DFT results

Task: estimate the RPBE result for Ti at the Σ5 (001) twist grain boundary in fcc Al (one solute atom per 0.80 nm²) (remark: only its sign in r2SCAN was checked against measurements; may depend on the cell's size).
Answer: solute-induced change in the work of separation per solute atom in the Rice-Wang model, lowest-energy site on either fracture surface (negative = embrittling) 0.24 eV

Task: estimate the r²SCAN result for Fe_Ta in Ta2C (#164) (rich limits from the elemental reference phases or the onset of spontaneous vacancy formation, neglecting secondary compound phases) (remark: not checked against measurements).
Answer: defect formation energy of dissolved Fe, Ta-rich chemical potentials, bulk Fe reference 2.46 eV and defect formation energy of dissolved Fe, C-rich chemical potentials, bulk Fe reference 1.36 eV

Task: estimate the DD-r2SCAN result for Se on O's site in β-Ga2O3 (C2/m) (on the O site with 3 Ga neighbours at a mean 1.91 Å, net spin 1 μB at charge +3 and 0 μB at charge +2) (remark: one charge is never the lowest (negative U); the host also self-traps holes; such values missed their lab check).
Answer: classical (Franck-Condon) emission energy for radiative hole capture at charge +2 0.27 eV and E_abs for hole photoemission to the valence band from q = +3 (vertical) 2.68 eV

Q: What does rev-vdW-DF2 give for the InP(110)-supported Sb_2 cluster (bare support) (unreacted on the surface) (remark: the same calculation in r2SCAN+rVV10 missed its lab check)?
A: The energy difference between heaped or upright and flat-lying structures (former minus latter) is 1.04 eV.